DFT results

Q: What does r2SCAN-D4//ωB97X-D3(BJ) give for the gas-phase dissociation TaFCl → TaCl + F (remark: not checked against measurements; includes a large, rough spin-orbit shift; a ground state's spin is unsure)?
A: The bond strength (BDE, 0 K) is 6.98 eV.

Task: estimate the ωB97M-V//ωB97X-D3(BJ) result for the gas-phase dissociation InH2(NHtBu) → InH2 + NHtBu (remark: not checked against measurements).
Answer: bond strength (BDE, 0 K) 3.03 eV

Q: What does r2SCAN-D4//ωB97X-D3(BJ) give for the reaction TiF2(NH2)(g) → TiF2(g) + NH2(g) (remark: not checked against measurements)?
A: The bond strength (BDE, 0 K) is 4.10 eV.

Q: What does ωB97M-V//ωB97X-D3(BJ) give for the gas-phase dissociation ZnEtPh → ZnEt + Ph (remark: not checked against measurements)?
A: The bond strength (BDE, 0 K) is 3.50 eV.

Q: What does B2GP-PLYP-D3(BJ)//ωB97X-D3(BJ) give for the gas-phase dissociation Ge(SiMe3)Cl3 → Ge(SiMe3)Cl2 + Cl (remark: not checked against measurements)?
A: The bond strength (BDE, 0 K) is 3.90 eV.

Task: estimate the PBE0-D3(BJ)//ωB97X-D3(BJ) result for the gas-phase dissociation SnMe3(O2CH) → SnMe2(O2CH) + CH3 (remark: not checked against measurements).
Answer: bond strength (BDE, 0 K) 2.89 eV

Task: estimate the CCSD(T)//ωB97X-D3(BJ) result for the vapor-phase elimination of atomic Cl from CoCl2(AsH3) to give CoCl(AsH3) (remark: not checked against measurements).
Answer: bond strength (BDE, 0 K) 3.55 eV

Task: estimate the ωB97M-V//ωB97X-D3(BJ) result for the gas-phase dissociation cyclohexene → C6H9 (SMILES [CH]1C=CCCC1) + H (remark: not checked against measurements).
Answer: bond strength (BDE, 0 K) 3.53 eV

Task: estimate the r2SCAN-D4//ωB97X-D3(BJ) result for the gas-phase dissociation SiCpH3 → SiCpH2 + H (remark: not checked against measurements).
Answer: bond strength (BDE, 0 K) 3.68 eV

Task: estimate the ωB97M-V//ωB97X-D3(BJ) result for the gas-phase dissociation GaCl2(NHtBu) → GaCl(NHtBu) + Cl (remark: not checked against measurements).
Answer: bond strength (BDE, 0 K) 4.35 eV

Q: What does B2GP-PLYP-D3(BJ)//ωB97X-D3(BJ) give for the gas-phase dissociation AlBr3(OMe2) → AlBr3 + Me2O (remark: not checked against measurements)?
A: The bond strength (BDE, 0 K) is 1.38 eV.

Q: What does r2SCAN-D4//ωB97X-D3(BJ) give for bond breaking in a free RhF molecule to give neutral Rh and F atoms (remark: not checked against measurements; an electronic state is unsure; a ground state's spin is unsure; an atom's spin-orbit lowering may be too small)?
A: The bond strength (BDE, 0 K) is 4.03 eV.

Q: What does PBE0-D3(BJ)//ωB97X-D3(BJ) give for the vapor-phase elimination of atomic F from GaFCl2 to give GaCl2 (remark: not checked against measurements)?
A: The bond strength (BDE, 0 K) is 4.99 eV.

Q: What does r2SCAN-D4//ωB97X-D3(BJ) give for the gas-phase dissociation Ta(NtBu)(NEtMe)3 → Ta(NEtMe)3 + NtBu (remark: not checked against measurements)?
A: The bond strength (BDE, 0 K) is 6.16 eV.

Q: What does B2GP-PLYP-D3(BJ)//ωB97X-D3(BJ) give for the reaction Mo(CO)2(N2)(g) → Mo(CO)(N2)(g) + CO(g) (remark: not checked against measurements; a ground state's spin is unsure)?
A: The bond strength (BDE, 0 K) is 2.79 eV.

Q: What does PBE0-D3(BJ)//ωB97X-D3(BJ) give for the vapor-phase elimination of atomic Br from MnBr(CO)3 to give Mn(CO)3 (remark: not checked against measurements)?
A: The bond strength (BDE, 0 K) is 3.37 eV.